Calculated properties

[PBEsol against the same mixture] Sr2PdGe2O7 [C2/c, No. 15], compare: mixture: PBEsol energy relative to the mixture of competing phases = 39 meV/atom
[GGA-PBE] LiRu2Si2 [I4/mmm]: mass density = 5.54 g cm⁻³, energy above the convex hull of competing phases = 121 meV/atom, E_coh = 5.23 eV per atom, Fermi-level density of states = 0.66 per eV per atom
[r2SCAN+U] CsCr2F5 (cesium chromium fluoride) [C2/m, No. 12]: mass density = 4.06 g cm⁻³, energy above the convex hull of competing phases = 56 meV/atom
[GGA-PBE] RbCuS [Cmcm]: magnetic moment per atom = 0.00 Bohr magnetons per atom